| compound | space group | system | theory | density of states within about 0.2 eV of the Fermi level [states/eV per atom] | spin polarisation near the Fermi level [%] | largest spin moment on one atom [μB] |
|---|---|---|---|---|---|---|
| YMnSiN | P4/nmm | (100) surface, 5.4 Å slab | vdW-DF2 | 0.578 | -29.60 | 2.248 |